First-principles data

AsIO5 in Cc, Sn substitutional on As (SnAs) | the study of a defect (r2SCAN, against HSE06's band edges, with one trapped carrier's self-interaction removed) | defect formation energy E_f (EF at midgap, most favorable chemical potentials): 1.14 eV
Ga2Al4O9 in P-3c1, C interstitial (C(i)) | the study of a defect (r2SCAN, against HSE06's band edges) | defect formation energy E_f (EF at midgap, most favorable chemical potentials): 6.26 eV | ΔEf of the interstitial (EF at mid-gap, μ of the pure element): 6.26 eV
ZnIn2SnO6 in R3, Co substitutional on Sn (CoSn) | the study of a defect (r2SCAN, against HSE06's band edges) | defect formation energy E_f (EF at midgap, most favorable chemical potentials): 1.46 eV
Zr3N4 in Pnma, Y on Zr's site | the study of a defect (r2SCAN, against HSE06's band edges) | defect formation energy E_f (EF at midgap, most favorable chemical potentials): 1.27 eV